DFT results

- AlB3Ir4 in Pmmm: r2SCAN lightness in the CIE L*a*b* color space 71, a* value 0.00, CIE 1976 b* coordinate -2, chroma in the CIE L*a*b* colour space 2
- BaRhSn in P213: r2SCAN lightness in the CIE L*a*b* color space 76, a* value 0.00, CIE 1976 b* coordinate 7, chroma in the CIE L*a*b* colour space 7
- CuSe3Te4Y8 in R-3m: r²SCAN+rVV10 lightness in the CIE L*a*b* color space 56, a* value 11, CIE 1976 b* coordinate 2, chroma in the CIE L*a*b* colour space 11
- DyGe2Rh2 in I4/mmm: r2SCAN lightness in the CIE L*a*b* color space 76, a* value 1, CIE 1976 b* coordinate 7, chroma in the CIE L*a*b* colour space 7
- In2Sr3Zn9 in Immm: r2SCAN lightness in the CIE L*a*b* color space 86, a* value -1, CIE 1976 b* coordinate 1, chroma in the CIE L*a*b* colour space 2
- Ca4AgAl in P4/mmm: r2SCAN lightness in the CIE L*a*b* color space 86, a* value -5, CIE 1976 b* coordinate 20, chroma in the CIE L*a*b* colour space 21
- F6SbZn in R-3: r2SCAN lightness in the CIE L*a*b* color space 19, a* value -2, CIE 1976 b* coordinate -11, chroma in the CIE L*a*b* colour space 11
- IrMnRuTi in F-43m: r2SCAN lightness in the CIE L*a*b* color space 81, a* value -2, CIE 1976 b* coordinate 0.00, chroma in the CIE L*a*b* colour space 2
- InLa2Si3Zn4 in P-4m2: r2SCAN lightness in the CIE L*a*b* color space 80, a* value 0.00, CIE 1976 b* coordinate 0.00, chroma in the CIE L*a*b* colour space 0.00
- Rh4PdBe5 in P4/mmm: r2SCAN lightness in the CIE L*a*b* color space 77, a* value 7, CIE 1976 b* coordinate 7, chroma in the CIE L*a*b* colour space 10
- Ca2Pd7ZnP3 in I-4m2: r2SCAN lightness in the CIE L*a*b* color space 77, a* value -4, CIE 1976 b* coordinate 3, chroma in the CIE L*a*b* colour space 5
- ScMg2Zn in Cmcm: r2SCAN lightness in the CIE L*a*b* color space 81, a* value -2, CIE 1976 b* coordinate 7, chroma in the CIE L*a*b* colour space 7
- NSi3Ta5 in P63/mcm: r2SCAN lightness in the CIE L*a*b* color space 79, a* value 1, CIE 1976 b* coordinate 9, chroma in the CIE L*a*b* colour space 9
- YPd4Au8 in I4/mmm: r2SCAN lightness in the CIE L*a*b* color space 79, a* value 1, CIE 1976 b* coordinate 3, chroma in the CIE L*a*b* colour space 3
- Ca3Ni2Zn7 in R-3m: r2SCAN lightness in the CIE L*a*b* color space 83, a* value -1, CIE 1976 b* coordinate -2, chroma in the CIE L*a*b* colour space 2
- BaSiSnZn2 in I4mm: r2SCAN lightness in the CIE L*a*b* color space 78, a* value 0.00, CIE 1976 b* coordinate -5, chroma in the CIE L*a*b* colour space 5
- CoPtZn2 in Fm-3m: r2SCAN lightness in the CIE L*a*b* color space 84, a* value 3, CIE 1976 b* coordinate 4, chroma in the CIE L*a*b* colour space 5
- Cr2FeB2 in Immm: r2SCAN lightness in the CIE L*a*b* color space 79, a* value 0.00, CIE 1976 b* coordinate 0.00, chroma in the CIE L*a*b* colour space 1
- CaNPRh in P4/nmm: r2SCAN lightness in the CIE L*a*b* color space 57, a* value -6, CIE 1976 b* coordinate -4, chroma in the CIE L*a*b* colour space 7
- Ir2NiZn in Cm: r2SCAN lightness in the CIE L*a*b* color space 84, a* value 0.00, CIE 1976 b* coordinate 3, chroma in the CIE L*a*b* colour space 3
- Ir2Ni2Ru in Immm: r2SCAN lightness in the CIE L*a*b* color space 90, a* value 0.00, CIE 1976 b* coordinate 2, chroma in the CIE L*a*b* colour space 2
- Pt2RhSi in Fmmm: r2SCAN lightness in the CIE L*a*b* color space 80, a* value 0.00, CIE 1976 b* coordinate 0.00, chroma in the CIE L*a*b* colour space 1
- Pd3SnTe in Pmc21: r2SCAN lightness in the CIE L*a*b* color space 80, a* value 2, CIE 1976 b* coordinate 10, chroma in the CIE L*a*b* colour space 10
- LaZn2AlGe in P4/nmm: r2SCAN lightness in the CIE L*a*b* color space 79, a* value 0.00, CIE 1976 b* coordinate 0.00, chroma in the CIE L*a*b* colour space 0.00
- Ca2Mg3Si4 in C2/m: r2SCAN lightness in the CIE L*a*b* color space 73, a* value 0.00, CIE 1976 b* coordinate -3, chroma in the CIE L*a*b* colour space 3
- BiIn7 in Fm-3m: r2SCAN lightness in the CIE L*a*b* color space 94, a* value -1, CIE 1976 b* coordinate 1, chroma in the CIE L*a*b* colour space 1
- Au2CuMn in Fm-3m: r2SCAN lightness in the CIE L*a*b* color space 82, a* value 3, CIE 1976 b* coordinate 2, chroma in the CIE L*a*b* colour space 4
- Fe3Mo2Si in P63/mmc: r2SCAN lightness in the CIE L*a*b* color space 80, a* value 2, CIE 1976 b* coordinate 2, chroma in the CIE L*a*b* colour space 3
- Ga5Rh9Y4 in R-3m: r2SCAN lightness in the CIE L*a*b* color space 84, a* value -2, CIE 1976 b* coordinate 10, chroma in the CIE L*a*b* colour space 10
- VMoB3 in Cmcm: r2SCAN lightness in the CIE L*a*b* color space 79, a* value 3, CIE 1976 b* coordinate 9, chroma in the CIE L*a*b* colour space 9
- Bi3NZr5 in P63/mcm: r2SCAN lightness in the CIE L*a*b* color space 77, a* value 0.00, CIE 1976 b* coordinate 3, chroma in the CIE L*a*b* colour space 3
- C2SiV5 in I4/mcm: r2SCAN lightness in the CIE L*a*b* color space 79, a* value 0.00, CIE 1976 b* coordinate 6, chroma in the CIE L*a*b* colour space 6